First-principles data

At the r2SCAN0 level, Ba24Sr7PbO32 (R3m) shows a magnetic moment per atom of 0.00 μB/atom. According to r2SCAN+rVV10, chalcopyrite CuInSe2 (I-42d) has a magnetic moment per atom of 0.00 μB/atom. At the hybrid DFT (HSE06) level, cubic double perovskite strontium aluminum tantalate shows a magnetic moment per atom of 0.00 μB/atom. At the r2SCAN+U level, nickel tantalum oxide (Ni<sub>4</sub>Ta<sub>2</sub>O<sub>9</sub>) (P-3c1) shows a magnetic moment per atom of 0.00 μB/atom.